A sheet of Ti2Sn2S4Te3Se was studied in PBE, where its mean distance to the nearest neighbour equals 2.563 Å, its height between the outermost atoms equals 3.328 Å, its lattice constant a equals 7.259 Å, its lattice constant b equals 13.55 Å, its mean distance from Se to its 3 nearest neighbours equals 2.683 Å and its mean distance from Te to its 3 nearest neighbours equals 2.990 Å.

Within PBE+D3(BJ), a sheet of Janus SnSSe (P3m1) (5 layers) is found to have a mean distance to the nearest neighbour of 2.639 Å, a height between the outermost atoms of 26.84 Å and a mean spacing of the layers of 5.942 Å.